First-principles data

vanadium dihydride (Fm$\bar{3}$m) (on the lattice of NbH2) was studied in DFT (LDA), where its electronic density of states near the Fermi level (within about 0.2 eV) equals 0.631 states/eV per atom, its mean Fermi speed equals 2.745 10⁵ m/s and its maximum site-projected spin moment equals 0.000 μ_B.
Ti$_2$CSn MAX phase (P6$_3$/mmc) was studied in DFT (PBE), where its electronic density of states near the Fermi level (within about 0.2 eV) equals 0.472 states/eV per atom.